DFT results

| compound | symmetry | system | functional | result |
|---|---|---|---|---|
| GeSiO4 | Cmmm, #65 | strained +1.12% in shear between [001] and [100] | MACE-MPA-0+D3(BJ) (machine-learned potential) | lowest optical phonon at the zone centre (negative if imaginary) 187.2 cm⁻¹ |
| CuPt-ordered InGaP2 | - | -1% equibiaxial strain in (0001) | GGA-PBE | volume 23.3 Å³/atom |
| Pt6Si5 | P21/m | - | GGA-PBEsol | density of states within about 0.4 eV of the Fermi level 0.172 states/eV per atom |
| Sn2Ge3Si3 | Cm, #8 | - | GFN1-xTB (tight binding) | volume 25.1 Å³/atom |
| zinkosite (zinc sulphate) | - | -3% equibiaxial strain in (100) | GGA-PBE | computed band gap 3.87 eV |
| Rb2Nb4Cr2O13 | C2/m, #12 | - | PBE+U | lattice constant a 16.77 Å; lattice constant b 3.995 Å; lattice constant c 9.838 Å; β of the conventional cell 102.5 ° |
| GaAl2N3 | P3m1 | -0.5% biaxial strain in the (0001) plane | GGA-PBE | hole mass (harmonic mean over directions) 0.707 m_e; energy relative to the unstrained cell 0.842 meV/atom; mean in-plane stress, positive in tension -2.273 GPa |
| Hg2Zn2P2BrCl | P3m1, #156 | - | PET-OMAD-S (machine-learned potential) | energy of formation -0.30 eV/atom |
| gallium phosphide (GaP) | - | ultrathin sheet, same cell size and shape as GaAs | PET-OMAD-S (machine-learned potential) | lowest optical phonon at the zone centre (negative if imaginary) 72.24 cm⁻¹ |
| GaBNAs | P-6m2, #187 | - | PBE+D3(BJ) | lowest optical phonon at the zone centre (negative if imaginary) 23.50 cm⁻¹ |
| Ba2GeTe3 | P-3m1, #164 | - | GGA-PBEsol | mean electron mass 0.22 m_e |
| tetragonal molybdenum dioxide | - | -3% uniaxial deformation along [110] | PW91 | net moment 0.63 μB/atom |